Simulation summary

[r2SCAN] fluorite-type scandium dihydride: electron–phonon coupling constant times mean square phonon energy in r2SCAN = 1564 meV², logarithmic moment ω_log of the Eliashberg spectral function at the r2SCAN level = 39.7 meV